First-principles data

## tetragonal Ir₂PdGa₃(1 0 1) surface (P4/mmm, tetragonal), thickness t = 5.6 Å
r²SCAN results
mean distance to the closest neighbouring atom: 2.462 angstrom
slab thickness between the outermost nuclei: 4.398 angstrom
minimum distance between any two atoms: 2.446 angstrom

## Sr8N4O (F-43m), (001) surface, 5.4 Å film
r²SCAN results
mean distance to the closest neighbouring atom: 2.475 angstrom
slab thickness between the outermost nuclei: 2.705 angstrom
minimum distance between any two atoms: 2.443 angstrom

## Mn3B2 (P4/mbm), (101) surface, 3.8 Å film
GGA-PBEsol results
remark: doubtful
mean distance to the closest neighbouring atom: 1.971 angstrom
slab thickness between the outermost nuclei: 3.231 angstrom
minimum distance between any two atoms: 1.765 angstrom

## tetragonal CeOsSi₃(1 0 0) surface (I4mm, tetragonal), thickness t = 10.4 Å
r²SCAN results
mean distance to the closest neighbouring atom: 2.485 angstrom
slab thickness between the outermost nuclei: 8.471 angstrom
minimum distance between any two atoms: 2.292 angstrom

## triclinic HgTeCl (P1̄, triclinic), two-dimensional (2D) nanosheet, thickness of 4 layers
r²SCAN+D3(BJ) results
mean distance to the closest neighbouring atom: 2.620 angstrom
height difference Δz between the highest and lowest atoms: 20.54 angstrom
mean interlayer distance: 5.763 angstrom

## orthorhombic NbNiSi(0 0 1) surface (Pnma, orthorhombic), thickness t = 10.5 Å
r²SCAN results
mean distance to the closest neighbouring atom: 2.399 angstrom
slab thickness between the outermost nuclei: 9.232 angstrom
minimum distance between any two atoms: 2.262 angstrom

## Po (Pm-3m), (311) surface, 11.9 Å film
r²SCAN results
mean distance to the closest neighbouring atom: 3.148 angstrom
slab thickness between the outermost nuclei: 10.25 angstrom
minimum distance between any two atoms: 3.067 angstrom

## trigonal UCu₂P₂(112̄0) surface (P3̄m1, trigonal), thickness t = 7.7 Å
GGA-PBEsol results
mean distance to the closest neighbouring atom: 2.361 angstrom
slab thickness between the outermost nuclei: 5.897 angstrom
minimum distance between any two atoms: 2.246 angstrom

## monoclinic In₃P₂As(1 0 0) surface (C2, monoclinic), thickness t = 12.6 Å
HSE results
mean distance to the closest neighbouring atom: 2.552 angstrom
slab thickness between the outermost nuclei: 11.15 angstrom
minimum distance between any two atoms: 2.515 angstrom

## tetragonal UIr₂Si₂(1 0 0) surface (P4/nmm, tetragonal), thickness t = 6.1 Å
GGA-PBEsol results
remark: not the ground state
mean distance to the closest neighbouring atom: 2.478 angstrom
slab thickness between the outermost nuclei: 4.441 angstrom
minimum distance between any two atoms: 2.296 angstrom

## monoclinic La₈PdSn₂(0 0 1) surface (C2/m, monoclinic), thickness t = 19.3 Å
GGA-PBEsol results
mean distance to the closest neighbouring atom: 3.095 angstrom
slab thickness between the outermost nuclei: 18.32 angstrom
minimum distance between any two atoms: 2.776 angstrom

## tetragonal ZrTi₂Mn(1 1 0) surface (P4/mmm, tetragonal), thickness t = 4.2 Å
r²SCAN results
mean distance to the closest neighbouring atom: 2.477 angstrom
slab thickness between the outermost nuclei: 2.072 angstrom
minimum distance between any two atoms: 2.315 angstrom

## rhombohedral MgHg₃Te₄(112̄0) surface (R3m, rhombohedral), thickness t = 11.5 Å
r²SCAN results
mean distance to the closest neighbouring atom: 2.785 angstrom
slab thickness between the outermost nuclei: 9.774 angstrom
minimum distance between any two atoms: 2.737 angstrom

## hexagonal LaYNi₄Sn₂(112̄0) surface (P6̄m2, hexagonal), thickness t = 8.7 Å
r²SCAN results
mean distance to the closest neighbouring atom: 2.589 angstrom
slab thickness between the outermost nuclei: 6.811 angstrom
minimum distance between any two atoms: 2.511 angstrom

## tetragonal Cr₂Co(0 0 1) surface (I4/mmm, tetragonal), thickness t = 11.1 Å
r²SCAN results
mean distance to the closest neighbouring atom: 2.423 angstrom
slab thickness between the outermost nuclei: 9.082 angstrom
minimum distance between any two atoms: 2.423 angstrom

## cubic TiVMoCo(1 1 0) surface (F4̄3m, cubic), thickness t = 4.2 Å
r²SCAN results
mean distance to the closest neighbouring atom: 2.366 angstrom
slab thickness between the outermost nuclei: 2.295 angstrom
minimum distance between any two atoms: 2.294 angstrom

## orthorhombic AuAg(0 0 1) surface (Imma, orthorhombic), thickness t = 16.2 Å
r²SCAN results
mean distance to the closest neighbouring atom: 2.878 angstrom
slab thickness between the outermost nuclei: 14.35 angstrom
minimum distance between any two atoms: 2.842 angstrom

## Hf2S3Se (Pm), sheet, 4 layers
HSE06+D3 results
mean distance to the closest neighbouring atom: 2.551 angstrom
height difference Δz between the highest and lowest atoms: 21.16 angstrom
mean interlayer distance: 6.044 angstrom

## monoclinic Pd₅Se₂(0 0 1) surface (C2/c, monoclinic), thickness t = 8.2 Å
r²SCAN results
mean distance to the closest neighbouring atom: 2.441 angstrom
slab thickness between the outermost nuclei: 7.151 angstrom
minimum distance between any two atoms: 2.379 angstrom

## orthorhombic AgCu₆(0 1 0) surface (Immm, orthorhombic), thickness t = 5.2 Å
r²SCAN results
mean distance to the closest neighbouring atom: 2.495 angstrom
slab thickness between the outermost nuclei: 3.723 angstrom
minimum distance between any two atoms: 2.464 angstrom

## orthorhombic VNiSi(1 0 0) surface (Pnma, orthorhombic), thickness t = 11.8 Å
GGA-PBEsol results
mean distance to the closest neighbouring atom: 2.314 angstrom
slab thickness between the outermost nuclei: 11.55 angstrom
minimum distance between any two atoms: 2.211 angstrom

## Au4Si (C2221), (110) surface, 14.0 Å film
r²SCAN results
mean distance to the closest neighbouring atom: 2.470 angstrom
slab thickness between the outermost nuclei: 12.85 angstrom
minimum distance between any two atoms: 2.380 angstrom

## tetragonal Au₂Ag₂SnBi(1 0 0) surface (I4mm, tetragonal), thickness t = 4.1 Å
r²SCAN results
mean distance to the closest neighbouring atom: 2.753 angstrom
slab thickness between the outermost nuclei: 5.210 angstrom
minimum distance between any two atoms: 2.735 angstrom

## monoclinic AgGaTe₂(0 1 0) surface (P2₁/c, monoclinic), thickness t = 4.1 Å
HSE results
mean distance to the closest neighbouring atom: 2.577 angstrom
slab thickness between the outermost nuclei: 3.244 angstrom
minimum distance between any two atoms: 2.515 angstrom

## hexagonal Ta₂BP(112̄0) surface (P6₃/mmc, hexagonal), thickness t = 6.6 Å
r²SCAN results
mean distance to the closest neighbouring atom: 2.270 angstrom
slab thickness between the outermost nuclei: 5.399 angstrom
minimum distance between any two atoms: 2.170 angstrom

## Rb₂TeO₂F₄, (110)-oriented film, ~10 Å slab cut parallel to {10-10} of the hexagonal parent structure, with Tl occupying the outermost Rb sites
GGA-PBEsol results
mean distance to the closest neighbouring atom: 2.087 angstrom
height difference Δz between the highest and lowest atoms: 8.659 angstrom
nearest-neighbor distance between a substituted site and the rest of the film: 2.628 angstrom

## NaO2Cl (C2/c), (010) surface, 12.9 Å film
HSE results
mean distance to the closest neighbouring atom: 1.763 angstrom
slab thickness between the outermost nuclei: 11.16 angstrom
minimum distance between any two atoms: 1.555 angstrom

## tetragonal V₅Mo₄Rh(1 0 1) surface (P4/mmm, tetragonal), thickness t = 11.9 Å
r²SCAN results
mean distance to the closest neighbouring atom: 2.527 angstrom
slab thickness between the outermost nuclei: 10.99 angstrom
minimum distance between any two atoms: 2.363 angstrom

## orthorhombic Ta₂InSe₂S₂(1 0 0) surface (Imm2, orthorhombic), thickness t = 5.1 Å
r²SCAN results
mean distance to the closest neighbouring atom: 2.503 angstrom
slab thickness between the outermost nuclei: 4.144 angstrom
minimum distance between any two atoms: 2.330 angstrom

## CrRu5 (Cm), (010) surface, 5.3 Å film
GGA-PBEsol results
mean distance to the closest neighbouring atom: 2.442 angstrom
slab thickness between the outermost nuclei: 3.818 angstrom
minimum distance between any two atoms: 2.336 angstrom

## NbV3Te8 (R-3m), sheet, 1 layer
r²SCAN+D3(BJ) results
mean distance to the closest neighbouring atom: 2.729 angstrom
height difference Δz between the highest and lowest atoms: 3.503 angstrom
cell length a: 7.334 angstrom

## rhombohedral ZnO(112̄0) surface (R3m, rhombohedral), thickness t = 9.7 Å
HSE results
mean distance to the closest neighbouring atom: 1.926 angstrom
slab thickness between the outermost nuclei: 8.101 angstrom
minimum distance between any two atoms: 1.854 angstrom